Si [No. 12] by PBE0@PBE => calculated minimum direct band gap 1.671 eV; vs observed: Si (Fd-3m): smallest direct gap = 3.4 eV (300 K)
GaB2N2Sb [No. 8], external pressure of 2 GPa by rVV10 => unit-cell edge length a 6.793 Å, b 7.035 Å, cell length c 4.966 Å, density ρ 3.754 g cm⁻³, ⟨dNN⟩ 1.591 Å, smallest first-neighbour distance of gallium 1.980 Å
wurtzite CdSe [P63mc] by PBE => polycrystalline shear modulus in the Voigt-Reuss-Hill approximation 14.91 GPa, aggregate Young's modulus Y (VRH) 40.32 GPa, elastic stiffness c11 66.51 GPa, elastic stiffness c12 37.93 GPa, elastic stiffness c13 31.19 GPa; vs observed: shear modulus = 15 GPa (polycrystal, 298 K), Young's modulus = 50 GPa, C11 = 70.46 GPa (hexagonal, single crystal, 298 K), C12 = 45.16 GPa (hexagonal, single crystal, 298 K), C13 = 39.26 GPa (single crystal, 298 K)
B2 ScPt [No. 221] by r2SCAN => bulk modulus 149 GPa
KO4I [No. 216] by PBE0 => calculated energy band gap 4.5 eV
CuZnO2 [P3m1] by PBE => formation enthalpy -0.9 eV atom⁻¹
Ti5Nb [No. 47], (010) in-plane biaxial strain of +2.4% by PBE (remark: doubtful) => E_strain 4.054 meV per atom
Ba2AsSbS6 [No. 225], at the lattice parameters of Ba2ScSbS6 by LDA => ⟨dNN⟩ 2.625 Å, mean distance d_avg of the 6 nearest atoms from the As site 2.403 Å
PtAuIn2Ge2 [No. 166] by PBE (remark: doubtful) => average volume per atom 22 Å³/atom
In3GaNSb3 [No. 38] by PET-MAD-S 1.6 (machine-learned potential) => lowest optical phonon frequency at Γ (imaginary shown as negative) 37.32 cm^-1
ordered Ge1.5Si1.5N4 [No. 5] by LDA (remark: doubtful: it includes the strain energy of another functional's geometry) => formation enthalpy -0.9 eV atom⁻¹
Cd4SiS6 [Cc], +1.8% shear strain between [010] and [100] by HSE06+D3(BJ) => calculated minimum direct band gap 2.673 eV; vs observed: unstrained Cd4SiS6 (monoclinic, Cc): band gap = 2.75 eV
marcasite-type OsP2, -1% axial strain in the [100] direction by PBEsol (remark: doubtful) => average ε∞ 17.99, polarization-averaged long-wavelength refractive index 4.241
AlBN2 [No. 25], external pressure of 3 GPa by r2SCAN+rVV10 => unit-cell edge length a 2.739 Å, b 5.912 Å, cell length c 4.983 Å, density ρ 2.708 g cm⁻³, ⟨dNN⟩ 1.529 Å, smallest first-neighbour distance of nitrogen 1.405 Å
Sr2Zn3As2O2 [No. 139] by HSE06 => calculated minimum direct band gap 1.571 eV
Tl2MnGeTe4 [No. 121] by MS2 => net magnetization 0.0 μ_B/atom